Calculated properties

single-layer WSe2, one impact of a neutral 15 eV Ar atom, incident along the normal, aimed at a point 0.1 Å from the highest atom, which is Se, on a line that passes 0.10 Å from Se at the top and 1.81 Å from W 1.7 Å below the top, slab at 0 K, depths below the host's highest atom, negative above it; r²SCAN molecular dynamics (remark: one trajectory, not a mean); projectile d_NN (t = 1.3 fs): 3.89 Å; projectile d_NN (t = 8.9 fs): 3.24 Å; projectile d_NN (t = 16.6 fs): 2.60 Å; projectile d_NN (t = 25 fs): 1.99 Å; projectile d_NN (t = 31.4 fs): 1.75 Å; projectile d_NN (t = 49.9 fs): 2.65 Å
bare Si(100), with buckled dimers (p(2×2)), one impact of a neutral 50 eV Ne atom, incident along the normal, aimed at a point 0.1 Å from the highest Si atom, on a line that passes 0.10 Å from Si at the top and 1.82 Å from Si 1.4 Å below the top, slab at 0 K, depths below the host's highest atom, negative above it; r²SCAN molecular dynamics (remark: the pseudopotentials make the closest collision's repulsion too low; one trajectory, not a mean); projectile d_NN (t = 0.6 fs): 3.28 Å; projectile d_NN (t = 3.6 fs): 2.63 Å; projectile d_NN (t = 6.6 fs): 1.98 Å; projectile d_NN (t = 9.6 fs): 1.36 Å; projectile d_NN (t = 13.3 fs): 0.98 Å; projectile d_NN (t = 16.6 fs): 1.43 Å
F-bearing amorphous Al2O3, rearranged, one impact of a neutral 15 eV Ar atom, incident along the normal, aimed at a point 0.1 Å from the highest atom, which is F, on a line that passes 0.07 Å from F 1.3 Å above the top and 0.98 Å from Al at the top, slab at 0 K, depths below the host's highest atom, negative above it; r²SCAN molecular dynamics (remark: one trajectory, not a mean; a learned potential made the glass); projectile d_NN (t = 105.2 fs): 3.08 Å; projectile d_NN (t = 147.1 fs): 2.91 Å; projectile d_NN (t = 188.8 fs): 2.70 Å; projectile d_NN (t = 229.9 fs): 3.06 Å; projectile d_NN (t = 313.9 fs): 3.43 Å; projectile d_NN (t = 355.9 fs): 3.60 Å
GaN(0001), with three Cl for every four top Ga atoms, one impact of a neutral 50 eV Ar atom, incident along the normal, aimed at a point 0.1 Å from the highest atom, which is Cl, on a line that passes 0.13 Å from Cl 2.1 Å above the top and 0.40 Å from Ga at the top, slab at 0 K, depths below the host's highest atom, negative above it; r²SCAN molecular dynamics (remark: one trajectory, not a mean); projectile d_NN (t = 0.8 fs): 3.67 Å; projectile d_NN (t = 5 fs): 3.02 Å; projectile d_NN (t = 9.2 fs): 2.38 Å; projectile d_NN (t = 13.5 fs): 1.76 Å; projectile d_NN (t = 18.8 fs): 1.35 Å; projectile d_NN (t = 20.1 fs): 1.38 Å
clean Si0.5Ge0.5(100)-p(2×2) surface with buckled dimers, one impact of a neutral 35 eV Ar atom, incident along the normal, aimed at a point 0.1 Å from the highest atom, which is Ge, on a line that passes 0.09 Å from Ge at the top and 1.84 Å from Ge 1.7 Å below the top, slab at 0 K, depths below the host's highest atom, negative above it; r²SCAN molecular dynamics (remark: one trajectory, not a mean); projectile d_NN (t = 1 fs): 3.87 Å; projectile d_NN (t = 6 fs): 3.22 Å; projectile d_NN (t = 11 fs): 2.57 Å; projectile d_NN (t = 16.2 fs): 1.94 Å; projectile d_NN (t = 23.4 fs): 1.39 Å; projectile d_NN (t = 43.8 fs): 3.61 Å
α-quartz SiO2(0001) with a geminal silanol density of 9.7 nm⁻², one impact of a neutral 25 eV Ar atom, incident along the normal, aimed at a point 0.1 Å from the highest Si atom, on a line that passes 1.36 Å from O at the top and 1.42 Å from O 0.2 Å below the top, slab at 0 K, depths below the host's highest atom, negative above it; r²SCAN molecular dynamics (remark: one trajectory, not a mean); projectile d_NN (t = 1.2 fs): 3.31 Å; projectile d_NN (t = 7.1 fs): 2.73 Å; projectile d_NN (t = 13 fs): 2.22 Å; projectile d_NN (t = 20.4 fs): 1.88 Å; projectile d_NN (t = 27.6 fs): 1.64 Å; projectile d_NN (t = 32.1 fs): 1.68 Å
clean m-HfO2(-111), one impact of a neutral 50 eV Ar atom, incident at 55° from the normal, on a line that passes 1.49 Å from O 0.6 Å below the top and 0.70 Å from Hf 0.9 Å below the top, slab at 0 K, depths below the host's highest atom, negative above it; r²SCAN molecular dynamics (remark: one trajectory, not a mean); projectile d_NN (t = 0.8 fs): 3.87 Å; projectile d_NN (t = 5 fs): 3.50 Å; projectile d_NN (t = 9.2 fs): 3.22 Å; projectile d_NN (t = 13.4 fs): 3.05 Å; projectile d_NN (t = 17.6 fs): 3.02 Å; projectile d_NN (t = 21.7 fs): 2.87 Å
reconstructed adsorbate-free β-Si3N4(0001), one impact of a neutral 50 eV Ar atom, incident along the normal, on a line that passes 1.78 Å from N 0.8 Å below the top and 0.46 Å from Si 1.9 Å below the top, slab at 0 K, depths below the host's highest atom, negative above it; r²SCAN molecular dynamics (remark: one trajectory, not a mean); projectile d_NN (t = 26.7 fs): 1.83 Å; projectile d_NN (t = 40.5 fs): 2.01 Å; projectile d_NN (t = 87.9 fs): 2.53 Å; projectile d_NN (t = 126 fs): 3.02 Å; projectile d_NN (t = 142.7 fs): 3.17 Å; projectile d_NN (t = 176.4 fs): 4.17 Å